Calculated properties

| formula | symmetry | method | result |
|---|---|---|---|
| BaS₂SeV | Amm2 | r2SCAN + spin-orbit coupling | magnetic anisotropy energy density 0.28 MJ/m³; magnetic anisotropy energy (MAE) 0.21 meV per magnetic atom |
| Cr₄RuV₅ | P4/mmm | r2SCAN + spin-orbit coupling | magnetic anisotropy energy density 0.010 MJ/m³; magnetic anisotropy energy (MAE) 0.0009 meV per magnetic atom |
| LaYNi10 | Pmmm | r2SCAN + spin-orbit coupling | magnetic anisotropy energy density 0.14 MJ/m³; magnetic anisotropy energy (MAE) 0.014 meV per magnetic atom; μ₀H_a 1.3 T; dimensionless magnetic hardness (κ) 1.57 |
| C₁₂H₁₂GdNaO₁₂ | C222₁ | r2SCAN + spin-orbit coupling | magnetic anisotropy energy density 0.015 MJ/m³; magnetic anisotropy energy (MAE) 0.036 meV per magnetic atom |
| Hf3MnNi12 | P4/mmm | r2SCAN + spin-orbit coupling | magnetic anisotropy energy density -0.24 MJ/m³; magnetic anisotropy energy (MAE) -0.15 meV per magnetic atom |
| BiMg₂MnO₆ | R3 | r2SCAN + spin-orbit coupling | magnetic anisotropy energy density -0.068 MJ/m³; magnetic anisotropy energy (MAE) -0.047 meV per magnetic atom |
| Co₂CuGa₃ | P4/mmm | r2SCAN + spin-orbit coupling | magnetic anisotropy energy density -0.019 MJ/m³; magnetic anisotropy energy (MAE) -0.0044 meV per magnetic atom |
| Co₉YZr₂ | R3̄m | r2SCAN + spin-orbit coupling | magnetic anisotropy energy density 1.03 MJ/m³; magnetic anisotropy energy (MAE) 0.12 meV per magnetic atom; μ₀H_a 3.2 T; dimensionless magnetic hardness (κ) 1.41; theoretical maximum energy product 130 kJ/m³ |
| Fe₂InNb | P4/mmm | r2SCAN + spin-orbit coupling | magnetic anisotropy energy density 1.18 MJ/m³; magnetic anisotropy energy (MAE) 0.23 meV per magnetic atom |
| AlFe₆Ge | P4/mmm | r2SCAN + spin-orbit coupling | magnetic anisotropy energy density 2.32 MJ/m³; magnetic anisotropy energy (MAE) 0.23 meV per magnetic atom; μ₀H_a 3.2 T; dimensionless magnetic hardness (κ) 0.94; theoretical maximum energy product 652 kJ/m³ |
| Cr₂MnV | Immm | r2SCAN + spin-orbit coupling | magnetic anisotropy energy density 0.14 MJ/m³; magnetic anisotropy energy (MAE) 0.011 meV per magnetic atom |
| Al₉BaFe₂ | P6/mmm | r2SCAN + spin-orbit coupling | magnetic anisotropy energy density 0.036 MJ/m³; magnetic anisotropy energy (MAE) 0.025 meV per magnetic atom |
| B₂F₈Mn | C2/m | r2SCAN + spin-orbit coupling | magnetic anisotropy energy density 0.016 MJ/m³; magnetic anisotropy energy (MAE) 0.012 meV per magnetic atom |
| Mn₂NiZn | P4mm | r2SCAN + spin-orbit coupling | magnetic anisotropy energy density -0.92 MJ/m³; magnetic anisotropy energy (MAE) -0.15 meV per magnetic atom |
| CrFe2Pd9 | P4/mmm | r2SCAN + spin-orbit coupling | magnetic anisotropy energy density -0.77 MJ/m³; magnetic anisotropy energy (MAE) -0.28 meV per magnetic atom |
| CrTa₂Ti | P4/mmm | r2SCAN + spin-orbit coupling | magnetic anisotropy energy density -1.52 MJ/m³; magnetic anisotropy energy (MAE) -0.61 meV per magnetic atom |